Calculated properties

Fe on Ga's site next to S on N's site in wurtzite GaN [P63mc] (charge +1, spin 5/2, about C3v symmetry, nucleus: S with 3 Ga at 2.26 Å and 1 Fe at 2.29 Å, part of the defect, 2.29 Å from the atom with the most spin) was studied in HSE06 (remark: the isotropic part lacks core polarization), where its smallest-magnitude principal component of A(³³S) equals 9.88 MHz, its ³³S A-tensor eigenvalue with the middle absolute value equals 9.88 MHz and its ³³S principal hyperfine coupling constant of largest magnitude equals 16.0 MHz.
Bi on Si's site next to S on Si's site in diamond cubic Si [Fd-3m] (charge 0, spin 1/2, about Cs symmetry, nucleus: S with 3 Si at 2.30 to 2.33 Å, part of the defect, 2.33 Å from the atom with the most spin) was studied in HSE06 (remark: probably depends on the cell's size; the isotropic part lacks core polarization), where its smallest-magnitude principal component of A(³³S) equals 149 MHz, its ³³S A-tensor eigenvalue with the middle absolute value equals 150 MHz and its ³³S principal hyperfine coupling constant of largest magnitude equals 159 MHz.
Hf-site W next to O-site S (WHf–SO) in monoclinic HfO$_{2}$ (charge +1, spin 1/2, on the O site with 4 Hf at a mean 2.20 Å, about C1 symmetry, nucleus: S with 1 W at 2.27 Å and 3 Hf at 2.44 to 2.50 Å, part of the defect, 2.27 Å from the atom with the most spin) was studied in HSE06 (remark: the isotropic part lacks core polarization), where its smallest-magnitude principal component of A(³³S) equals -1.74 MHz, its ³³S A-tensor eigenvalue with the middle absolute value equals -9.06 MHz and its ³³S principal hyperfine coupling constant of largest magnitude equals -11.9 MHz.
A F interstitial next to O-site S (F$_\text{i}$–S$_\text{O}$) in quartz (SiO$_{2}$) [P3$_{2}$21] (charge 0, spin 1/2, about C1 symmetry, nucleus: S with 1 Si at 2.09 Å, part of the defect and with the most spin) was studied in HSE06 (remark: the isotropic part lacks core polarization), where its smallest-magnitude principal component of A(³³S) equals -67.2 MHz, its ³³S A-tensor eigenvalue with the middle absolute value equals -68.0 MHz and its ³³S principal hyperfine coupling constant of largest magnitude equals 182 MHz.